Computed values

Q: What does r2SCAN give for ZrF4 [Fddd] (on the lattice of PtF4)?
A: The static dielectric constant is 11.4.

Q: What does HSE06 give for Fr2AgGaF6 [No. 225] ((111) plane strained biaxially by +1.5%, remaining dimensions unchanged)?
A: The calculated smallest direct gap is 4.859 eV, the energy relative to the unstrained cell is 2.261 meV/atom and the mean in-plane stress, positive in tension is 1.274 GPa.

Q: What does PBEsol give for Pb3Mg2S3Se2 [No. 160]?
A: The mean electron effective mass is 0.27 m_e.

Q: What does HSE06 give for PbAlBHfSe6 [No. 146]?
A: The volume is 26.3 Å³/atom.